Simulation summary

We ran r2SCAN on CS3Se3Y8 (R-3m, no. 166) and found that its unscreened plasma energy of free electrons is 2.60 eV, its least unscreened plasma energy over polarisations is 2.06 eV, its lowest plasmon is 13.15 eV, its plasmonic quality −ε1/ε2 at 633 nm is 0.64, its sunlight absorbed by an opaque piece is 49 % and its daylight through a 10 nm film is 60 %.
We ran r2SCAN on CaSi2Zn (Cmcm, no. 63) and found that its unscreened plasma energy of free electrons is 4.71 eV, its least unscreened plasma energy over polarisations is 1.90 eV, its lowest plasmon is 14.54 eV, its sunlight absorbed by an opaque piece is 42 %, its daylight through a 10 nm film is 28 % and its width of hyperbolic range is 0.64 eV.
We ran r²SCAN+rVV10 on Bi3Ca2In3 (Pmmm, no. 47) and found that its unscreened plasma energy of free electrons is 5.75 eV, its least unscreened plasma energy over polarisations is 4.91 eV, its lowest plasmon is 11.57 eV, its plasmonic quality −ε1/ε2 at 633 nm is 1.0, its sunlight absorbed by an opaque piece is 23 % and its daylight through a 10 nm film is 23 %.
We ran r2SCAN on FeRhZr4 (I422, no. 97) and found that its unscreened plasma energy of free electrons is 2.93 eV, its lowest plasmon is 15.79 eV, its plasmonic quality −ε1/ε2 at 633 nm is 0.28, its sunlight absorbed by an opaque piece is 36 %, its daylight through a 10 nm film is 22 % and its width of hyperbolic range is 0.00 eV.
We ran r²SCAN+rVV10 on Bi2Cu2ScO4Te2 (I4/mmm) and found that its unscreened plasma energy of free electrons is 2.81 eV, its least unscreened plasma energy over polarisations is 0.61 eV, its lowest plasmon is 12.15 eV, its sunlight absorbed by an opaque piece is 68 %, its daylight through a 10 nm film is 63 % and its width of hyperbolic range is 0.58 eV.
When Hf2Pt9Zn (P4/mmm, no. 123) is calculated with r2SCAN, the unscreened plasma energy of free electrons is 3.52 eV, the least unscreened plasma energy over polarisations is 3.35 eV, the sunlight absorbed by an opaque piece is 43 %, the daylight through a 10 nm film is 10 %, the width of hyperbolic range is 0.00 eV and the mean interband ε2 from 800 to 2500 nm is 25.
We ran r2SCAN on Mo6VW5 (Immm, no. 71) and found that its unscreened plasma energy of free electrons is 7.09 eV, its least unscreened plasma energy over polarisations is 6.98 eV, its lowest plasmon is 15.53 eV, its sunlight absorbed by an opaque piece is 36 %, its daylight through a 10 nm film is 17 % and its width of hyperbolic range is 0.00 eV.
When C2Cl5La4 (Immm, no. 71) is calculated with r²SCAN+rVV10, the unscreened plasma energy of free electrons is 1.84 eV, the least unscreened plasma energy over polarisations is 0.16 eV, the lowest plasmon is 1.07 eV, the interband onset is 0.51 eV, the width of clear window above plasmon is 0.38 eV and the sunlight absorbed by an opaque piece is 73 %.